When I at the C position ($\mathrm{I_{C}}$) in tetraboron carbide (Cm) (site 2a, first coordination shell 4 × B, average site–B distance 1.56 Å) is calculated with DD-RSH-CAM (remark: this charge state isn't settled), the closest iodine–boron distance, charge state -3 is 2.06 angstrom and the off-center displacement of I (charge state -3) is 0.58 angstrom.